First-principles data

According to Tersoff (force field), rhombohedral ordered Ge0.7Si0.3 in R3m, rhombohedral has an elastic constant C44 of 51.13 GPa.

According to HSE06 hybrid DFT, a sheet of BiSbI6 (+1.6% biaxial strain in its plane) has a calculated smallest direct gap of 3.061 eV.